Calculated properties

formula, space group, case, method, remark, E_vac − E_CBM [eV], experimental value
wurtzite ZnS, P63mc, "(10-10) surface, 13.1 Å film", DFT (PBEsol), -, 3.73, "ZnS (cubic, F-43m): electron affinity = 3.9 eV (298 K)"
zinc-blende SiSn, -, "(110) facet, H-terminated 6.4 Å slab", HSE06@PBE, -, 3.03, -
hexagonal germanium oxide, -, "(0001) facet, film 9.5 angstroms in thickness", optB88-vdW, -, 5.06, -
1T-hafnium(IV) selenide, P-3m1, "2D sheet, 4 ML", DFT (r2SCAN), -, 5.09, -
Bi2Te2Se, R3m, "2D sheet, 1 layer thick", DFT-LDA, doubtful, 4.30, -
MgGeO2, Pnma, "(001) facet, film 15.1 angstroms in thickness", SCAN, -, 3.68, -
ZrSnS4, Imma, "(110) facet, film 5.1 angstroms in thickness", DFT (PBEsol), -, 4.84, -
MoTe2 (molybdenum(IV) telluride), -, 2D sheet, WC, -, 3.96, -
Bi4S3Te3, Cm, "2D sheet, 1 layer thick", optB86b-vdW, doubtful, 4.44, -
4H-stannic sulfide, P63mc, "2D sheet, 1 layer thick", r2SCAN+rVV10, -, 5.21, "SnS2 (P-3m1): electron affinity = 4.16 eV (single crystal, 300 K, slight surface contamination, possible band bending, XPS and IPES)"
ε-gallium monoselenide, -, "2D sheet, 1 layer thick", HSE06@PBE, -, 3.43, GaSe (phase not stated): electron affinity = 3.35 eV
β-trisilicon tetranitride, -, "(0001) facet, film 4.4 angstroms in thickness", DFT (PBEsol), -, 4.77, Si3N4 (amorphous): electron affinity = 2.1 eV
MgCd2O3, P3m1, "(11-20) facet, film 8.7 angstroms in thickness", DFT (r2SCAN), -, 4.37, -
Al4P2AsSb, Cm, "(010) facet, film 4.1 angstroms in thickness", HSE06@PBE, -, 3.42, -
ScAlN2, P3m1, "(11-20) surface, 8.3 Å film", DFT (PBE), -, 2.17, -
2H-gallium monoarsenide, -, "(11-20) facet, film 4.0 angstroms in thickness", DFT (PBEsol), -, 3.79, GaAs (F-43m): electron affinity = 4.07 eV (300 K)
r-boron nitride, R3m, "2D sheet, 5 ML", rev-vdW-DF2, doubtful, 1.62, "BN (cubic, F-43m): electron affinity = -0.3 eV"
monoclinic zirconium oxide, -, "(001) facet, film 5.2 angstroms in thickness", DFT (PBEsol), -, 3.16, ZrO2 (phase not stated): electron affinity = 2.4 eV
PbSiN2, P3m1, "2D sheet, 1 layer thick", DFT-LDA, doubtful, 4.99, -
Al2GaB3N3P3, P31m, "(10-10) facet, film 14.3 angstroms in thickness", PW91, -, 3.60, -
InGaAlN3, P21, "(001) facet, film 9.8 angstroms in thickness", DFT (PBEsol), -, 4.54, -
NaMoSO, R3m, "(11-20) facet, film 6.1 angstroms in thickness", AM05, -, 2.77, -
Pb2Be2MgS5, C2/m, "(100) facet, film 19.3 angstroms in thickness", DFT (PBE), -, 4.84, -
InGaSSe, R3m, "2D sheet, 1 layer thick", r2SCAN+D4, doubtful, 4.31, -